First-principles data

Ga4Al2AsSb5 (No. 5)
functional: PET-OMAD-S (machine-learned potential)
elastic Debye temperature: 258.8 K